{"formula": "CoNi₃GaGe₃ (cobalt nickel gallium germanide)", "sg": "Pmn2₁, No. 31", "case": "(010) facet, sites: 2", "xc": "RPA, on RPBE's structures", "adsorption energy of CO in the RPA [eV]": -1.39}
{"formula": "BiAlSnO6", "sg": "P42nm", "xc": "HSE", "calculated least direct gap [eV]": 2.03}
{"formula": "Ti₄Sb₂O", "sg": "I4/mmm, No. 139", "xc": "r²SCAN", "net magnetic moment [μB/atom]": 0.01}
{"formula": "RhVO4", "sg": "Cmcm", "case": "(001) surface", "xc": "r2SCAN+U", "surface energy [J/m2]": 1.31}